Calculated properties

## monoclinic HfO<sub>2</sub>, yttrium substitutional on hafnium, charge +1, spin 1, about C1 symmetry, nucleus: O with 3 Hf at 2.09 to 2.25 Å and 1 O at 2.38 Å, 3.87 Å from the atom with the most spin
PBEsol on HSE06 geometries results
remark: a lower, rearranged state exists
¹⁷O Fermi contact term: -12.8 MHz
electron–nuclear dipolar coupling constant T for ¹⁷O (A∥ = A<sub>iso</sub> + 2T): -28.5 MHz
¹⁷O NQCC: -5.76 MHz
spin-up minus spin-down electron count in the atom's Voronoi cell: 0.377 electrons

## theta-Al<sub>2</sub>O<sub>3</sub>, oxygen monovacancy, charge +1, spin 1/2, on the O site with 3 Al at a mean 1.83 Å, about Cs symmetry, nucleus: O with 4 Al at 1.84 to 1.99 Å, 4.19 Å from the atom with the most spin
PBEsol on HSE06 geometries results
remark: this charge is never the stable one
¹⁷O Fermi contact term: -23.7 MHz
electron–nuclear dipolar coupling constant T for ¹⁷O (A∥ = A<sub>iso</sub> + 2T): -3.16 MHz
¹⁷O NQCC: -1.71 MHz
spin-up minus spin-down electron count in the atom's Voronoi cell: 0.027 electrons

## alpha-quartz O<sub>2</sub>Si (P3<sub>2</sub>21), complex of a fluorine substitutional on oxygen and an aluminum substitutional on silicon, charge -1, spin 1/2, about C1 symmetry, nucleus: O with 1 Si at 1.57 Å and 1 Al at 1.72 Å, 3.76 Å from the atom with the most spin
HSE results
remark: this charge is never the stable one
¹⁷O Fermi contact term: -6.38 MHz
electron–nuclear dipolar coupling constant T for ¹⁷O (A∥ = A<sub>iso</sub> + 2T): -1.63 MHz
¹⁷O NQCC: -3.89 MHz
asymmetry parameter η: 0.27
spin-up minus spin-down electron count in the atom's Voronoi cell: 0.013 electrons
atomic s spin population ρ<sub>s</sub> (PAW sphere): 0.001 electrons

## Si2N2O (Cmc21), Al on Si's site, charge 0, spin 1/2, about C1 symmetry, nucleus: O with 2 Si at 1.61 to 1.64 Å, 2.72 Å from the atom with the most spin
r2SCAN on HSE06 geometries results
remark: in a test radical the isotropic part was over 25% off the all-electron value
¹⁷O Fermi contact term: -4.46 MHz
electron–nuclear dipolar coupling constant T for ¹⁷O (A∥ = A<sub>iso</sub> + 2T): -5.63 MHz

## InGaZnO4 (P2/m), vacancy of Ga, Ga and Zn ordered in rows, charge 0, spin 1/2, about C1 symmetry, nucleus: O with 1 O at 1.32 Å and 2 Zn at 2.11 to 2.15 Å, 1.32 Å from the atom with the most spin
DD-PBE0 on HSE06 geometries results
remark: the state is in doubt
¹⁷O Fermi contact term: -45.0 MHz
electron–nuclear dipolar coupling constant T for ¹⁷O (A∥ = A<sub>iso</sub> + 2T): -72.4 MHz
¹⁷O NQCC: -13.9 MHz
spin-up minus spin-down electron count in the atom's Voronoi cell: 0.408 electrons

## HfZrO4 (Pc), Ge on Hf's site, polar orthorhombic phase, Hf and Zr in alternate (001) planes, charge -1, spin 1/2, about C1 symmetry, nucleus: O with 1 Ge at 1.85 Å and 2 Zr at 2.06 to 2.21 Å, 1.85 Å from the atom with the most spin
PBEsol on HSE06 geometries results
remark: this charge is never the stable one
¹⁷O Fermi contact term: -23.6 MHz
electron–nuclear dipolar coupling constant T for ¹⁷O (A∥ = A<sub>iso</sub> + 2T): -7.18 MHz
¹⁷O NQCC: -4.05 MHz
spin-up minus spin-down electron count in the atom's Voronoi cell: 0.046 electrons

## monoclinic Ga<sub>2</sub>O<sub>3</sub>, complex of a gallium monovacancy and a germanium substitutional on gallium, charge -1, spin 1/2, on the Ga site with 4 O at a mean 1.84 Å and the Ga site with 4 O at a mean 1.84 Å, about Cs symmetry, nucleus: O with 3 Ga at 2.01 to 2.07 Å, with the most spin
PBEsol on HSE06 geometries results
remark: this charge is never the stable one
¹⁷O Fermi contact term: -23.7 MHz
electron–nuclear dipolar coupling constant T for ¹⁷O (A∥ = A<sub>iso</sub> + 2T): -89.5 MHz
¹⁷O NQCC: -8.22 MHz
spin-up minus spin-down electron count in the atom's Voronoi cell: 0.607 electrons

## anatase O<sub>2</sub>Ti, titanium monovacancy, charge -3, spin 1/2, about C2v symmetry, nucleus: O with 2 Ti at 1.98 Å, with the most spin
r2SCAN on HSE06 geometries results
remark: this charge is never the stable one; in a test radical the isotropic part was over 25% off the all-electron value
¹⁷O Fermi contact term: -95.3 MHz
electron–nuclear dipolar coupling constant T for ¹⁷O (A∥ = A<sub>iso</sub> + 2T): -123 MHz

## wurtzite ZnO (P63mc), N on O's site next to N on O's site, charge +1, spin 1/2, about C1 symmetry, nucleus: O with 4 Zn at 1.92 to 1.98 Å, 3.82 Å from the atom with the most spin
HSE results
remark: this charge is never the stable one
¹⁷O Fermi contact term: -15.3 MHz
electron–nuclear dipolar coupling constant T for ¹⁷O (A∥ = A<sub>iso</sub> + 2T): -2.67 MHz
spin-up minus spin-down electron count in the atom's Voronoi cell: 0.016 electrons
atomic s spin population ρ<sub>s</sub> (PAW sphere): 0.002 electrons
integrated p spin density inside the atomic PAW sphere: 0.012 electrons

## m-O<sub>2</sub>Zr, tin substitutional on zirconium, charge +1, spin 1/2, about C1 symmetry, nucleus: O with 1 Sn at 2.17 Å and 2 Zr at 2.22 to 2.27 Å, with the most spin
PBEsol on HSE06 geometries results
¹⁷O Fermi contact term: -18.3 MHz
electron–nuclear dipolar coupling constant T for ¹⁷O (A∥ = A<sub>iso</sub> + 2T): -67.8 MHz
¹⁷O NQCC: -5.72 MHz
spin-up minus spin-down electron count in the atom's Voronoi cell: 0.467 electrons